Calculated properties

At the r²SCAN+rVV10 level, the (101) facet of Cd1 Se2 Zn1 (I-42d) (top layer a half layer of Se, then Zn) shows a surface energy of 0.80 J/m2.
According to DFT-r2SCAN, the (110) facet of B2 RuSi (top layer RuSi, then RuSi) has a surface energy of 1.68 J/m2.
At the r²SCAN+rVV10 level, the (010) surface of SnGe3Te4 (Pmn21) (ending in 2 Ge over SnTe4) shows a surface energy of 0.34 J/m2.
At the DFT-r2SCAN level, the (102) facet of Nb1 O7 Y3 (P-1) (top layer O, then O and O) shows a surface energy of 0.89 J/m2.